DFT results

formula & space group & theory & result \\
\hline
Au6ZnGe & I4/mmm & r2SCAN & unscreened plasma frequency 6.47 eV; rms electron group velocity at EF 9.90 ×10⁵ m/s; electrical resistivity times electron MFP 12.1 ×10⁻¹⁶ Ω m²; lowest free-carrier plasma energy 5.70 eV; ωp,max 6.82 eV; figure of merit ρλ along the optimal transport axis 11.2 ×10⁻¹⁶ Ω m² \\
KUSbO6 & Ima2 & r2SCAN & ⟨q_Bader⟩(K) 0.90 e; ⟨q_Bader⟩(U) 3.05 e; ⟨q_Bader⟩(Sb) 3.11 e; ⟨q_Bader⟩(O) -1.18 e \\
LaMnCoP2 & I-4m2, no. 119 & r2SCAN & phosphorus electric field gradient (Vzz) -2.55 ×10²¹ V/m²; P quadrupolar asymmetry parameter ηQ 0.22 \\
Zn15In & P-6m2 & r2SCAN & formation energy per atom 0.04 eV per atom \\
LaPt2Zn & R-3m, no. 166 & r2SCAN & Re(ε) at 633 nm -1.9; imaginary permittivity ε″ at 633 nm 19 \\
Tl2ThU3O12 & R-3m & r2SCAN & ⟨q_Bader⟩(Tl) 0.82 e; ⟨q_Bader⟩(Th) 2.84 e; ⟨q_Bader⟩(U) 3.03 e; ⟨q_Bader⟩(O) -1.13 e \\
Ba3InAs3 & Cmce, no. 64 & r2SCAN+rVV10 & formation energy per atom -1.21 eV per atom \\
C7H8Cl3N4ORe & P-1, no. 2 & r2SCAN+rVV10 & average Bader volume of Re 12.0 Å^3; average Bader volume of C 10.2 Å^3; average Bader volume of O 17.0 Å^3; average Bader volume of N 10.2 Å^3; average Bader volume of H 5.7 Å^3; average Bader volume of Cl 30.9 Å^3 \\
Cs2AuBr7 & I4/mmm, no. 139 & HSE06 & calculated energy gap 1.89 eV \\
Rb2MgZnCl6 & R-3m, no. 166 & HSE06 & calculated smallest direct gap 5.07 eV; calculated E_gap with SO coupling 5.07 eV \\
BaAuP & Cmcm, no. 63 & r2SCAN+rVV10 & total DOS at the Fermi energy calculated with SOC 0.012 per eV per atom \\
BaCuZnGa2 & I-4m2, no. 119 & r2SCAN & Ga 4s orbital occupancy per atom 1.5; occupied Ga 4s band center relative to the Fermi level -6.08 eV; Ga 4p orbital occupancy per atom 2.9; occupied Ga 4p band center relative to the Fermi level -2.19 eV \\
Y16Mg3Ni4Al & R3m, no. 160 & r2SCAN & net magnetic moment μ 0.06 Bohr magnetons per atom \\
LiBaScCl6 & P-31c, no. 163 & HSE06 & calculated energy gap 5.74 eV \\
AcNiSi3 & I4mm, no. 107 & r2SCAN & ⟨q_Bader⟩(Ac) 1.67 e; ⟨q_Bader⟩(Ni) -0.65 e; ⟨q_Bader⟩(Si) -0.34 e \\
TiIrBi & F-43m, no. 216 & r2SCAN & electron DOS effective mass 0.27 mₑ; effective density of states for electrons at T = 300 K 3.5e+18 cm⁻³; energy offset of the second conduction band from the first 1.03 eV; hole mass 0.89 mₑ; effective hole mass for density of states calculations 2.8 mₑ; valence-band effective DOS at 300 K 1.1e+20 cm⁻³ \\
TiRhPt4 & C2/m & r2SCAN & imaginary part of the interband dielectric function at 0.5 eV 128; imaginary part of the interband dielectric function at 0.75 eV 94; imaginary part of the interband dielectric function at 1 eV 62; imaginary part of the interband dielectric function at 1.25 eV 45; imaginary part of the interband dielectric function at 1.5 eV 38; imaginary part of the interband dielectric function at 2 eV 34 \\
Pr2Ga & Pnma, no. 62 & r2SCAN & Pr 5d orbital occupancy per atom 2.2; occupied Pr 5d band center relative to the Fermi level -1.41 eV; Ga 4s orbital occupancy per atom 1.2; occupied Ga 4s band center relative to the Fermi level -6.01 eV; Ga 4p orbital occupancy per atom 2.2; occupied Ga 4p band center relative to the Fermi level -1.53 eV \\
C26H22N6S8 & P-1 & r2SCAN+rVV10 & solar absorptance αs (opaque) 83 %; visible light transmittance of a 10 nm film 84 %; hyperbolic spectral bandwidth Δ(ħω) 0.45 eV; absorptive part ε2 of the interband dielectric function averaged from 800 to 2500 nm 1.0 \\
Y2RhIrSi4 & Amm2, no. 38 & r2SCAN & DOS at the Fermi level 0.40 per eV per atom \\
Ga4Bi3As & P-43m, no. 215 & HSE06 & calculated E_gap with SO coupling 0.00 eV \\
PtBe5 & F-43m, no. 216 & r2SCAN & number of electrons outside the atoms per formula unit 2.93 \\
CaYZn3 & Cmcm, no. 63 & r2SCAN & average Bader volume of Ca 16.6 Å^3; average Bader volume of Y 16.9 Å^3; average Bader volume of Zn 25.9 Å^3 \\
Sc6Cu5Si & Cmmm, no. 65 & r2SCAN & optical reflectivity R at 450 nm 36 %; optical reflectivity R at 550 nm 40 %; optical reflectivity R at 633 nm 46 %; optical reflectivity R at 650 nm 46 % \\